DFT results

## CsCl-type CsI (space group Pm-3m), at p = 3 GPa
r2SCAN results
calculated min. direct gap: 4.424 eV
experimental value: CsI (Pm-3m) at ambient pressure: band gap 6.4 eV (host lattice of activated phosphor)

## BaPbTi2O6 (space group Pmm2), uniaxial [001] strain of -1%
SevenNet-0 (machine-learned potential) results
remark: doubtful: it relaxed to a cell whose proportions differ from the given one's by over 8%
energy difference ΔE with respect to the unstrained lattice: 0.034 meV/atom
σ (uniaxial, tension positive): -0.089 GPa

## Ga2Se2Te, two-dimensional crystal, using the Sb2Se2Te cell parameters
PBEsol results
D(E) averaged from about 0.2 eV below to about 0.2 eV above EF: 0.806 states/eV per atom

## CoNiCu2 (space group P4mm), (001)-plane biaxial strain: -3.6%, cell clamped out of plane
PBEsol results
D(E) averaged from about 0.2 eV below to about 0.2 eV above EF: 0.694 states/eV per atom
Fermi-surface average of vF: 3.644 10⁵ m/s
degree of spin polarisation around EF: -42.40 %
largest on-site spin moment: 1.452 μ_B

## HfZr2Nb2N5 (space group I4mm), at p = 20 GPa
LDA results
D(E) averaged from about 0.2 eV below to about 0.2 eV above EF: 0.318 states/eV per atom

## ordered Sn0.25Si0.75 (space group R3m), uniaxial [11-20] strain of +1.5%, laterally clamped
GFN1-xTB (tight binding) results
energy difference ΔE with respect to the unstrained lattice: 1.932 meV/atom
σ (uniaxial, tension positive): 1.701 GPa

## cubic BaTiO3 (space group Pm-3m), -1% uniaxial strain along [001]
GW (G0W0@PBE) results
calculated min. direct gap: 3.188 eV
experimental value: unstrained BaTiO3 (Pm-3m): band gap 3.41 eV (thermal gap from high-temperature equilibrium conductivity (above 600 C), conductivity minimum vs PO2)

## GeTiO3 (space group P4mm)
AM05 results
average volume per atom: 12.6 Å3/atom

## ordered Sn0.2Ge0.4Si0.4 (space group R3m)
PBE results
cell length a: 4.113 Å
cell parameter along the c axis: 50.49 Å
calculated density: 4.312 g/cm³
mean nearest-neighbor separation: 2.457 Å

## MnCoPd3Ni3 (space group P-4m2), +1% uniaxial strain along [001]
PBEsol results
average strain perpendicular to the loading direction: -0.366 %

## Pd2GeSi (space group P21)
PET-OMat-S (machine-learned potential) results
GH: 22.61 GPa
VRH-averaged elastic modulus E: 63.51 GPa

## TaNbSe8 (space group P422)
PET-OMat-S (machine-learned potential) results
GH: 33.39 GPa
VRH-averaged elastic modulus E: 82.13 GPa
elastic constant C11: 101.5 GPa
elastic constant C12: 27.67 GPa
elastic constant C13: 17.20 GPa
elastic constant C33: 130.1 GPa

## GeBiSbTe4, two-dimensional crystal
RPBE results
remark: doubtful
ionisation energy: 5.23 eV

## PbO, two-dimensional crystal, in-plane εxx = εyy = +0.5%
HSE06 results
ionisation energy: 5.15 eV

## NiSb2Te4, two-dimensional crystal, in-plane εxx = εyy = +1%
PBE results
D(E) averaged from about 0.2 eV below to about 0.2 eV above EF: 0.838 states/eV per atom
energy difference ΔE with respect to the unstrained lattice: 1.498 meV/atom
mean normal membrane stress (tension positive): 1.023 N/m

## Fe3Co7 (space group Amm2)
SevenNet-0 (machine-learned potential) results
lowest Γ-point phonon frequency excluding acoustic modes (imaginary reported as negative): 63.55 cm-1